Computed values

Zr3ZnC (Cmcm) by r2SCAN meta-GGA -> volume 17.8 Å³ per atom
LaPdSbO (P4/nmm, no. 129) by r2SCAN meta-GGA -> volume 20.6 Å³ per atom
AlRhF6 (R-3, no. 148) by r2SCAN meta-GGA -> volume 11.1 Å³ per atom
Sr2Sc7Hf2In3C3O2 (Pmm2, no. 25) by r2SCAN meta-GGA -> volume 19.4 Å³ per atom